Simulation summary

Within HSE, the (11-20) surface plane of RbAlPH in #186 (t_film = 5.9 Å) is found to have a VBM depth below vacuum of 3.91 eV. Within MACE-MPA-0 (machine-learned potential), a neutral Mg vacancy (site 2 of 2) in Mg3La4 in Cmmm (28-atom cell, Mg-rich) is found to have an E_f of 1.06 eV.